trigonal GaInF6 [#163], neutral indium-on-gallium antisite defect, 48-atom cell, chemical potentials of the pure elements; optB88-vdW (remark: doubtful: it includes the strain energy of another functional's geometry); E_form: 0.64 eV